DFT results

dissociative ionization of gaseous Hf(OH)$_{3}$ by electron impact to give Hf(OH)$_{2}$ + OH⁺ + 2 e⁻
functional: B2GP-PLYP-D3(BJ)//ωB97X-D3(BJ)
remark: not checked against measurements
thermochemical threshold energy at 0 K: 18.39 eV

a-Si$_{3}$N$_{4}$ slab terminated by NH$_{2}$ (4.3 nm⁻²) and NH (4.3 nm⁻²), reaction [C6H4N3]* + HfCl4 → Cl* + [C6H4N3]HfCl3 at a full inhibitor layer of benzotriazole (bound by benzotriazole + NH2* → C6H4N3* + NH3; 3.4 per nm²), less one molecule per cell,, 1.16 nm² cell
functional: HSE06-D3(BJ)//r2SCAN+rVV10
remark: not checked against measurements; its edge-sharing tetrahedra may be unusually reactive; one patch of a glass that a learned potential made; the slab has a lower form
reaction energy (from the separated reactants to the adsorbed products): -1.18 eV
reaction energy (from the separated reactants to the separated products): 0.24 eV

the gas-phase ion-pair formation e⁻ + TiCpBr → TiCp⁺ + Br⁻ + e⁻
functional: r2SCAN-D4//ωB97X-D3(BJ)
remark: not checked against measurements
thermochemical threshold energy at 0 K: 7.13 eV

amorphous 4:1:1 indium-gallium-zinc oxide, O atom (neighbours Ga at 1.81 Å (which has 4 O), In at 2.13 Å (6 O), In at 2.18 Å (4 O); 2.62 Å from the defect) at an O vacancy holding one H (charge +1; as H on metal; the missing O was bonded to 3 In and 1 Ga; nearest metals In at 2.1 Å, Ga at 2.2 Å, In at 2.3 Å, In at 2.7 Å and Zn at 3.0 Å)
functional: HSE06 ΔSCF on r2SCAN geometries
remark: not checked against measurements; a learned potential made the glass; without the cell's charged background, about 0.2 eV higher per unit of positive charge
core-level O 1s binding-energy shift (relative to its element's mean in the defect-free film): 0.06 eV

gas-phase dissociative ionization e⁻ + Mo(iPrCp)2H2 → Mo(iPrCp)2H⁺ (rearranged) + H + 2 e⁻
functional: r2SCAN-D4//ωB97X-D3(BJ)
remark: not checked against measurements; a ground state's spin is unsure
thermochemical threshold energy at 0 K: 8.55 eV

amorphous 1:1:2 indium-gallium-zinc oxide, O atom (neighbours Ga at 1.88 Å (which has 4 O), Zn at 1.96 Å (4 O), In at 2.16 Å (4 O), Zn at 2.28 Å (4 O); 2.61 Å from the defect) at an O vacancy holding one H (charge +1; as H on metal; the missing O was bonded to 1 In, 1 Ga and 1 Zn; nearest metals Ga at 1.6 Å, In at 2.1 Å, Zn at 2.4 Å, Zn at 3.2 Å and Zn at 3.3 Å)
functional: HSE06 on r2SCAN geometries
remark: such values missed their lab check; a learned potential made the glass
quadrupole coupling C_Q of ¹⁷O: -3.15 MHz
field-gradient asymmetry η: 0.75

amorphous TiO$_{2}$ surface with an OH density of 4.1 nm⁻², tetrakis(dimethylamido)titanium adsorbed on a full inhibitor layer of (dimethylamino)trimethylsilane (bound by SiMe3(NMe2) + H* → SiC3H9* + C2H7N; 3.4 per nm²), less one molecule per cell,, 1.46 nm² cell
functional: HSE06-D3(BJ)//r2SCAN+rVV10
remark: not checked against measurements; one patch of a glass that a learned potential made
molecular adsorption energy (negative if bound): -0.89 eV

WO3 [P21/c], Cl on O's site, on the 4e site with 2 W neighbours at a mean 1.97 Å
functional: r2SCAN with HSE06 band edges + a hydrogenic model with r2SCAN's band mass
remark: the host's gap is unsure; this method missed its lab check
transition level above valence band (+1/0): 3.09 eV
transition level below conduction band (+1/0): 0.01 eV